{"compound": "self-trapped holes (a peroxide at charge +2) in amorphous In-Ga-Zn oxide (In:Ga:Zn = 3:1:2)", "method": "DD-PBE0", "remark": "a learned potential made the glass; not checked against measurements, and a related check on crystals missed", "site-to-site standard deviation of the +2/0 thermodynamic transition level (sites at the valence band edge) [eV]": 0.15, "SD of ε(+2/0) − E_VBM over sites at the valence band top [eV]": 0.11}
{"compound": "self-localized holes in the peroxide configuration (q = +2) in an amorphous In-Zn-O network with 1 In to every 5 Zn", "method": "hybrid DFT (HSE06)", "remark": "a learned potential made the glass; not checked against measurements, and a related check on crystals missed", "site-to-site standard deviation of the +2/0 thermodynamic transition level (sites at the valence band edge) [eV]": 0.19, "SD of ε(+2/0) − E_VBM over sites at the valence band top [eV]": 0.15}